Computed values

An O atom (neighbours Ga at 1.86 Å (which has 4 O), In at 2.15 Å (6 O), In at 2.20 Å (6 O), In at 2.32 Å (7 O)) in In-Ga-Zn oxide (amorphous, 10:1:1 metal atomic ratio) (quenched, defect-free, sample ID 1, 1 eV broadening applied, energy calibrant: measured ZnO peak) was studied in r2SCAN with a full core hole (remark: not checked against measurements; a learned potential made the glass), where its peak cross-section of the O K-edge absorption (1st of 2 peaks) equals 1.01 Mb and its peak cross-section of the O K-edge absorption (2nd of 2 peaks) equals 1.12 Mb.

An O atom (neighbours Ga at 1.82 Å (which has 4 O), Ga at 1.87 Å (5 O), Ga at 1.94 Å (5 O); 3.14 Å from the defect) at an O vacancy (charge +2; the missing O was bonded to 3 Ga; nearest metals Ga at 1.8 Å, Ga at 2.2 Å, Ga at 2.4 Å, Ga at 2.4 Å and Ga at 3.2 Å) in amorphous Ga₂O₃ (broadening of 1 eV, energy axis shifted so the ZnO peak matches experiment) was studied in r2SCAN with half a core hole (remark: not checked against measurements; a learned potential made the glass; includes a lasting rearrangement of the glass), where its peak cross-section of the O K-edge absorption (1st of 3 peaks) equals 1.12 Mb, its peak cross-section of the O K-edge absorption (2nd of 3 peaks) equals 0.70 Mb and its peak cross-section of the O K-edge absorption (3rd of 3 peaks) equals 0.64 Mb.